Computed values

formula  symmetry  system  method  remark  result
YMgGa  P63mc  at 4 GPa  r²SCAN+SOC  -  DOS near E_F (about ±0.2 eV) 0.302 states/eV per atom
W2IrPt  P4/mmm  -  SOGGA  doubtful  DOS near E_F (about ±0.2 eV) 0.497 states/eV per atom; average v_F 5.414 10⁵ m/s; unscreened plasma frequency along c 4.699 eV
orthorhombic Sn3Si2C3  Fmm2  cell parameters taken from Ge3Si2C3  HSE06  -  DOS near E_F (about ±0.2 eV) 0.037 states/eV per atom
orthorhombic PbGe2  Imm2  -  r²SCAN+SOC  -  DOS near E_F (about ±0.2 eV) 0.096 states/eV per atom
tetragonal HfAu2  I4/mmm  -  LDA  -  DOS near E_F (about ±0.2 eV) 0.471 states/eV per atom; average v_F 2.990 10⁵ m/s
orthorhombic BiCuO4  Cmmm  under biaxial strain of +1% in the (001) plane  WC  -  DOS near E_F (about ±0.2 eV) 0.404 states/eV per atom
TaVPd2Si4  P4/mmm  -  LDA (VWN)  -  DOS near E_F (about ±0.2 eV) 0.538 states/eV per atom
hexagonal BaSi2  P6/mmm  uniaxial strain ∥ [11-20]: +1%  PBEsol+SOC  -  DOS near E_F (about ±0.2 eV) 0.599 states/eV per atom; average v_F 5.595 10⁵ m/s
tetragonal PdAu2Zn  I-4m2  cell parameters taken from NiAu2Zn  HSEsol  -  DOS near E_F (about ±0.2 eV) 0.192 states/eV per atom; average v_F 13.62 10⁵ m/s
Sc2TiGeN  P4/mmm  on the lattice of Sc2TiSnN  BEEF-vdW  -  DOS near E_F (about ±0.2 eV) 0.780 states/eV per atom; spin polarization near the Fermi level 0.94 %; maximum spin magnetic moment on a single atom 0.651 μB
tetragonal LaAuZn2Ge  I4mm  -  PBEsol  -  DOS near E_F (about ±0.2 eV) 0.410 states/eV per atom; G_Hill 37.91 GPa; aggregate Young's modulus Y (VRH) 100.1 GPa; elastic stiffness constant C11 145.5 GPa; elastic stiffness constant C12 52.03 GPa; elastic stiffness constant C13 78.71 GPa
rhombohedral BaHfBi2  R-3m  under biaxial strain of +2% in the (0001) plane  MS-PBEl  -  DOS near E_F (about ±0.2 eV) 0.243 states/eV per atom; average v_F 5.376 10⁵ m/s; strain-induced change in total energy 4.562 meV atom⁻¹; average in-plane normal stress (+ tensile, − compressive) 1.148 GPa